DFT results

We ran PBEsol on Fe2InN (space group P6_3/mmc) (remark: without LO-TO splitting) and found that its maximum zone-center phonon frequency (no LO-TO splitting) is 496 cm⁻¹.
When nickel trialuminide (NiAl3) (space group Pmmm) (under biaxial strain of +1.6% in the (001) plane, other dimensions fixed) is calculated with PBEsol (remark: without LO-TO splitting), the maximum zone-center phonon frequency (no LO-TO splitting) is 368 cm⁻¹.
We ran MACE-MPA-0 (machine-learned potential) on ZnHfO3 (space group R-3) (remark: without LO-TO splitting) and found that its maximum zone-center phonon frequency (no LO-TO splitting) is 620 cm⁻¹.
When La3In3Se2S4 (space group P1) is calculated with PET-OMAD-S (machine-learned potential) (remark: without LO-TO splitting), the maximum zone-center phonon frequency (no LO-TO splitting) is 237 cm⁻¹.
When bromoform (CHBr3) (space group P6_3) (at a pressure of 4.5 GPa) is calculated with HSE06+D3 (remark: without LO-TO splitting), the maximum zone-center phonon frequency (no LO-TO splitting) is 3182 cm⁻¹.
We ran Stillinger-Weber (force field) on HgCdSTe (space group R3m) (+2% equibiaxial strain in (0001)) (remark: without LO-TO splitting) and found that its maximum zone-center phonon frequency (no LO-TO splitting) is 317 cm⁻¹.
When Pd3Al (space group I4/mmm) is calculated with PET-OMAD-S (machine-learned potential) (remark: without LO-TO splitting), the maximum zone-center phonon frequency (no LO-TO splitting) is 236 cm⁻¹.
When NaUO4 (space group R-3m) (+3.6% equibiaxial strain in (0001)) is calculated with r2SCAN (remark: without LO-TO splitting), the maximum zone-center phonon frequency (no LO-TO splitting) is 783 cm⁻¹.
When Cd4ZnS4Te (space group Imm2) is calculated with PET-OMAD-S (machine-learned potential) (remark: without LO-TO splitting), the maximum zone-center phonon frequency (no LO-TO splitting) is 283 cm⁻¹.
We ran LDA on TiIrGe (space group P-6m2) (remark: without LO-TO splitting) and found that its maximum zone-center phonon frequency (no LO-TO splitting) is 272 cm⁻¹.
We ran HSE06 on ZnAl2B6 (space group P6/mmm) (remark: without LO-TO splitting) and found that its maximum zone-center phonon frequency (no LO-TO splitting) is 981 cm⁻¹.
When C6H14Fe2N4O4Te2 (space group P-1) is calculated with rVV10 (remark: without LO-TO splitting), the maximum zone-center phonon frequency (no LO-TO splitting) is 3044 cm⁻¹.
When Cd5Se4Te (space group R3m) is calculated with Stillinger-Weber (force field) (remark: without LO-TO splitting), the maximum zone-center phonon frequency (no LO-TO splitting) is 254 cm⁻¹.
When SrPtPb (space group P-6m2) is calculated with MACE-MPA-0 (machine-learned potential) (remark: without LO-TO splitting), the maximum zone-center phonon frequency (no LO-TO splitting) is 127 cm⁻¹.
We ran SevenNet-0 (machine-learned potential) on Ag4PdCu3 (space group C2/m) (remark: without LO-TO splitting) and found that its maximum zone-center phonon frequency (no LO-TO splitting) is 217 cm⁻¹.
We ran MACE-MPA-0 (machine-learned potential) on FeNiAs (space group P-62m) (remark: not the ground state; without LO-TO splitting) and found that its maximum zone-center phonon frequency (no LO-TO splitting) is 268 cm⁻¹.
We ran PET-MAD-S 1.6 (machine-learned potential) on Cd4Cu3 (space group I4/mmm) (remark: without LO-TO splitting) and found that its maximum zone-center phonon frequency (no LO-TO splitting) is 197 cm⁻¹.
We ran PET-MAD-S 1.6 (machine-learned potential) on CdLi5 (space group P-62m) (remark: without LO-TO splitting) and found that its maximum zone-center phonon frequency (no LO-TO splitting) is 354 cm⁻¹.
We ran PBEsol on YAgCuPb (space group F-43m) (remark: without LO-TO splitting) and found that its maximum zone-center phonon frequency (no LO-TO splitting) is 154 cm⁻¹.
We ran MACE-MPA-0 (machine-learned potential) on In3Al3P2Sb3As (space group P1) (remark: without LO-TO splitting) and found that its maximum zone-center phonon frequency (no LO-TO splitting) is 360 cm⁻¹.
When B2 CoAl (space group Pm-3m) is calculated with r2SCAN (remark: without LO-TO splitting), the maximum zone-center phonon frequency (no LO-TO splitting) is 350 cm⁻¹.
When Ca2SeF2 (space group P-3m1) is calculated with SevenNet-l3i5 (machine-learned potential) (remark: without LO-TO splitting), the maximum zone-center phonon frequency (no LO-TO splitting) is 296 cm⁻¹.
When TaNbPt14 (space group P-1) is calculated with SevenNet-0 (machine-learned potential) (remark: without LO-TO splitting), the maximum zone-center phonon frequency (no LO-TO splitting) is 150 cm⁻¹.
We ran MACE-MPA-0 (machine-learned potential) on Zr2InB (space group R-3m) (remark: without LO-TO splitting) and found that its maximum zone-center phonon frequency (no LO-TO splitting) is 409 cm⁻¹.
When CsNaMg2P2 (space group P4mm) is calculated with MACE-MPA-0 (machine-learned potential) (remark: without LO-TO splitting), the maximum zone-center phonon frequency (no LO-TO splitting) is 329 cm⁻¹.
We ran r2SCAN on Lu2Pd3ZnSi4 (space group P-4m2) (remark: without LO-TO splitting) and found that its maximum zone-center phonon frequency (no LO-TO splitting) is 386 cm⁻¹.
When LuTiTaO6 (space group P-31c) is calculated with PBEsol (remark: without LO-TO splitting), the maximum zone-center phonon frequency (no LO-TO splitting) is 748 cm⁻¹.
When hcp elemental cadmium (space group P6_3/mmc) is calculated with r2SCAN (remark: without LO-TO splitting), the maximum zone-center phonon frequency (no LO-TO splitting) is 91 cm⁻¹.
When C6H6N2OS2 (space group P21) (at 1 GPa) is calculated with rVV10 (remark: without LO-TO splitting), the maximum zone-center phonon frequency (no LO-TO splitting) is 3400 cm⁻¹.
We ran r2SCAN on Ag2HgSiSeTe3 (space group Cm) (remark: without LO-TO splitting) and found that its maximum zone-center phonon frequency (no LO-TO splitting) is 408 cm⁻¹.
We ran PBEsol on Co2Ni (space group P-3m1) (remark: without LO-TO splitting) and found that its maximum zone-center phonon frequency (no LO-TO splitting) is 287 cm⁻¹.
We ran SevenNet-0+D3(BJ) (machine-learned potential) on Ba5BiPO2 (space group Cm) (remark: without LO-TO splitting) and found that its maximum zone-center phonon frequency (no LO-TO splitting) is 272 cm⁻¹.